DFT results

According to r²SCAN, hexagonal Zr2AsN (P6_3/mmc, no. 194) has a mean Bader charge (Zr) of 1.73 e, a mean Bader charge (As) of -1.50 e and a mean Bader charge (N) of -1.97 e. At the r²SCAN level, La4Co3Ge8 (Pmm2) shows a mean Bader charge (La) of 1.50 e, a mean Bader charge (Co) of -0.38 e and a mean Bader charge (Ge) of -0.61 e. According to r2SCAN+U, MgAm2VO6 (C2/m) has a mean Bader charge (Mg) of 1.75 e, a mean Bader charge (Am) of 2.08 e, a mean Bader charge (V) of 2.20 e and a mean Bader charge (O) of -1.35 e. At the r²SCAN level, CrB-type LuGa shows a mean Bader charge (Lu) of 1.51 e and a mean Bader charge (Ga) of -1.51 e.